Task: estimate the GGA-PBEsol result for the (001) surface of FeCo6Ni5 [Immm] (10.3 Å film).
Answer: mean nearest-neighbour distance 2.398 Å, film thickness (nucleus to nucleus) 8.529 Å and shortest interatomic distance 2.379 Å

Q: What does r²SCAN+D3(BJ) give for Ge substituting for Mg (6-fold site) in Mg2SiO4 [Cmc21] (1 in 20)?
A: The ΔE_sub is 6.20 eV.

Q: What does HSE06 hybrid DFT give for trigonal Mo3S5Se [P3m1]?
A: The calculated widest band gap in the vicinity of the Fermi level is 1.026 eV and the calculated occupied-unoccupied gap is 1.026 eV.

Q: What does r2SCAN meta-GGA give for a Mg_Pd^× center (site 3 of 4) in tetragonal Mg2Pd9In [P4/mmm] (cell size N_atoms = 24)?
A: The density of states N(E) averaged over approximately EF ± 0.4 eV is 0.680 states/eV per atom.

Task: estimate the HSE06 hybrid DFT result for monoclinic K2PbSeTe [P21/m].
Answer: calculated smallest valence-to-conduction band gap at the same k-point 1.834 eV

Task: estimate the r2SCAN meta-GGA result for a (001)-cut slab of TaPd2 (about 12 Å thick, with nickel in place of the outermost palladium).
Answer: E_vac − EF 5.22 eV

Q: What does r²SCAN+rVV10 give for a Fe_Ti center in trigonal TiSn3SSe7 [P3m1] (1 out of 4)?
A: The ΔE_sub is 3.50 eV.

Task: estimate the GGA-PBEsol result for tetragonal NbPt3Al2 [P4/mmm].
Answer: density of states N(E) averaged over approximately EF ± 0.2 eV 0.491 states/eV per atom, modulus of rigidity (Hill average) 80.06 GPa, VRH-averaged elastic modulus E 214.4 GPa, C11 339.0 GPa, C12 122.9 GPa and C13 194.8 GPa

Q: What does GGA-PBEsol give for a Sb_S center (site 3 of 3) in a sheet of Pt2S3Se (1 out of 18)?
A: The ΔE_sub is 1.31 eV.

Q: What does GGA-PBEsol give for an Ag_Al^× center (site 1 of 2) in hexagonal Ag2Al [P-62m] (cell size N_atoms = 27) (remark: doubtful)?
A: The density of states N(E) averaged over approximately EF ± 0.4 eV is 0.201 states/eV per atom.

Task: estimate the MACE-MPA-0 (machine-learned potential) result for a Li_i^× center in tetragonal Ag2CuInS4 [I-4] (32 atoms per supercell, pure elements as reference).
Answer: defect formation enthalpy ΔHf -2.00 eV

Q: What does GGA-PBEsol give for an Al_Zn center (4-fold site) in orthorhombic Sr3Cu3Zn8 [Immm] (12.5% Al substitution)?
A: The density of states N(E) averaged over approximately EF ± 0.4 eV is 0.437 states/eV per atom.

Q: What does r2SCAN meta-GGA give for hexagonal ErH3O3 [P63/m] (remark: not the ground state)?
A: The enthalpy of formation is -2.11 eV/atom.
When it is measured, the formation enthalpy is -340.5 kcal/mol (298 K).

Q: What does PET-MAD-S 1.6 (machine-learned potential) give for Cd3Zn2SeTe4 [R3m]?
A: The cell volume per atom is 31.2 Å³/atom.

Q: What does r²SCAN+D3(BJ)+SOC give for a (11-20) slab of hexagonal La2PdAgGe2 [P-6m2] (11.0 Å slab)?
A: The E_vac − EF is 3.85 eV.

Q: What does optB88-vdW give for a neutral N-on-Cl antisite in BaN3Cl [P21/m] (30-atom cell, from the pure elements) (remark: doubtful: it includes the strain energy of another functional's geometry)?
A: The defect formation enthalpy ΔHf is 6.36 eV.

Q: What does GGA-PBEsol give for a (100)-cut slab of Ti6RuFe (~11 Å thick ({110} of the parent tetragonal lattice), outermost Fe replaced by Ni)?
A: The mean nearest-neighbour distance is 2.564 Å, the thickness excluding van der Waals radii is 8.386 Å and the nearest-neighbor distance between a substituted site and the rest of the film is 2.487 Å.

Q: What does MACE-MPA-0 (machine-learned potential) give for a V_Pd^× center (13-fold site) in rhombohedral Pd4GaAl3 [R3] (32 atoms per supercell, pure elements as reference)?
A: The defect formation enthalpy ΔHf is 2.16 eV.

Task: estimate the AM05 result for Sn substituting for P (site 2 of 6) in GaB2P3 [Cm] (1 in 12) (remark: doubtful: it includes the strain energy of another functional's geometry).
Answer: ΔE_sub 2.23 eV

Task: estimate the PET-MAD-S 1.6 (machine-learned potential) result for a (001) slab of orthorhombic ZrPtPd2 [Cmcm] (6.9 Å slab).
Answer: surface energy per unit area 1.79 J m-2

Q: What does DD-r²SCANH give for a Ga_Al center in tetragonal BeAl2SiN4 [I-42m] (1 out of 16)?
A: The calculated widest band gap in the vicinity of the Fermi level is 5.717 eV and the calculated occupied-unoccupied gap is 5.717 eV.

Q: What does r²SCAN+rVV10 give for a neutral Mo vacancy in MoGeO4 [I41md] (24-atom cell)?
A: The density of states N(E) averaged over approximately EF ± 0.4 eV is 0.060 states/eV per atom, the DOS spin polarization near EF is 45.68 %, the total spin magnetic moment of the cell is 2 μB and the largest atomic spin magnetic moment is 0.615 μB.

Task: estimate the r²SCAN+rVV10 result for a (110) slab of monoclinic Ta2SnO6 [C2/m] (10.6 Å slab).
Answer: calculated smallest valence-to-conduction band gap at the same k-point 2.982 eV

Task: estimate the HSE12 result for a (100) slab of tetragonal Co2NiAl5 [I4mm] (5.9 Å slab).
Answer: calculated Eg 0.00 eV